compound & theory & log10 of the islands per cm² & seed left bare at 1 ML [%] \\
\hline
gold deposited at 0.2 monolayers per second on the (100) surface of palladium held at 380 K and −2% strain & PBE barriers and bonds in kinetic Monte Carlo & 12.14 & 1.46 \\